BaSr2MgSi2O8 in P-3m1, S substituting for O (6-fold site), 1 in 24 by HSE06 => cell parameter a 5.637 angstrom, cell parameter along the c axis 7.045 angstrom, mean shortest interatomic distance from the doping site 2.080 angstrom, atomic volume change ΔΩ/Ω0 4.125 %